crystal  space group  case  theory  remark  E_form [eV]
LaScGa2  Fm-3m  neutral Ga vacancy, 32-atom cell, from the pure elements  DFT-PBEsol  doubtful  1.58
Pb2CdTe3  P-3m1  neutral Te vacancy (next to 3 Cd and 3 Pb), 24-atom cell, from the pure elements  DFT (LDA)  -  1.85
rhombohedral H₃SBr  R3m  neutral S vacancy defect (VS), 35-atom supercell, referenced to the pure elements  DFT (LDA)  doubtful: it includes the strain energy of another functional's geometry  1.56
monoclinic Cd₅ZnS₆  Pm  neutral S vacancy defect (VS) (site 4 of 6), 24-atom supercell, referenced to the pure elements  BEEF-vdW  doubtful: it includes the strain energy of another functional's geometry  2.50
tetragonal CoPtNi₆  P4/mmm  neutral Pt antisite on the Ni site (PtNi) (next to 4 Co and 8 Ni), 32-atom supercell, referenced to the pure elements  DFT-PBEsol  -  -0.18
VNbW2O10  P4mm  neutral W interstitial, 28-atom cell, from the pure elements  optPBE-vdW  doubtful: it includes the strain energy of another functional's geometry  3.31
monoclinic La₄SnSbSe₂  P2/m  neutral Sn vacancy defect (VSn), 32-atom supercell, referenced to the pure elements  optPBE-vdW  doubtful: it includes the strain energy of another functional's geometry  2.51
monoclinic Pt₂SnSb₃  Pm  neutral Pt vacancy defect (VPt) (next to 4 Sb and 2 Sn), 24-atom supercell, referenced to the pure elements  DFT (r2SCAN)  -  3.14
monoclinic Ag₂HgSnS₃Te  Cm  neutral Sn vacancy defect (VSn), 32-atom supercell, referenced to the pure elements  OFR2  doubtful: it includes the strain energy of another functional's geometry  2.49
HfIr6Si4  P-6m2  neutral Ir vacancy (12-fold site), 33-atom cell, from the pure elements  DFT-PBEsol  -  1.64
hexagonal Sc₂ZrAl₆  P6/mmm  neutral Al antisite on the Sc site (AlSc), 54-atom supercell, referenced to the pure elements  MS-B86bl  doubtful: it includes the strain energy of another functional's geometry  1.72
trigonal KGeO₆I  P312  neutral O vacancy defect (VO), 27-atom supercell, referenced to the pure elements  SOGGA11  -  1.43
Ti3VC3  Cmcm  neutral Ti interstitial, 28-atom cell, from the pure elements  rev-vdW-DF2  doubtful: it includes the strain energy of another functional's geometry  2.10
tetragonal HfTi₃P₂  I4mm  neutral P vacancy defect (VP) (next to 1 Hf and 8 Ti), 30-atom supercell, referenced to the pure elements  DFT (r2SCAN)  -  5.06
orthorhombic In₂Ga₂P₃As  Fmm2  neutral As interstitial (Asᵢ), 32-atom supercell, referenced to the pure elements  r2SCAN+D3(BJ)  doubtful: it includes the strain energy of another functional's geometry  2.88
cubic RuCoGaSi  F-43m  neutral Co vacancy defect (VCo), 32-atom supercell, referenced to the pure elements  r2SCAN+rVV10  -  0.75